First-principles data

We ran HSE06 hybrid DFT on Al on Si's site next to C on N's site in beta-Si3N4 (P63/m) (charge +1, spin 1/2, on the N site with 3 Si at a mean 1.73 Å, about C1 symmetry, nucleus: N with 2 Si at 1.71 Å and 1 Al at 1.79 Å, 3.07 Å from the atom with the most spin) and found that its ¹⁴N principal hyperfine coupling constant (smallest in magnitude) is 6.52 MHz, its ¹⁴N HFC principal value Aii (second largest in magnitude) is 6.64 MHz, its largest-magnitude principal value of the ¹⁴N hyperfine tensor is 15.4 MHz and its core contribution to A_iso(¹⁴N) is -2.73 MHz.
We ran HSE06 hybrid DFT on W_{i} in GaN (charge +3, spin 1/2, about Cs symmetry, nucleus: N with 3 Ga at 1.96 to 1.98 Å and 1 W at 1.98 Å, 1.98 Å from the atom with the most spin, mean of 2 alike) and found that its ¹⁴N principal hyperfine coupling constant (smallest in magnitude) is 3.45 MHz, its ¹⁴N HFC principal value Aii (second largest in magnitude) is -5.57 MHz, its largest-magnitude principal value of the ¹⁴N hyperfine tensor is -6.58 MHz and its core contribution to A_iso(¹⁴N) is -1.26 MHz.
When H_{i} in AlN (charge 0, spin 1/2, about C3v symmetry, nucleus: N with 4 Al at 1.88 to 1.90 Å, 2.33 Å from the atom with the most spin, mean of 3 alike) is calculated with HSE06 hybrid DFT (remark: this charge is never the stable one), the ¹⁴N principal hyperfine coupling constant (smallest in magnitude) is 4.99 MHz, the ¹⁴N HFC principal value Aii (second largest in magnitude) is 5.06 MHz, the largest-magnitude principal value of the ¹⁴N hyperfine tensor is 13.9 MHz and the core contribution to A_iso(¹⁴N) is -2.64 MHz.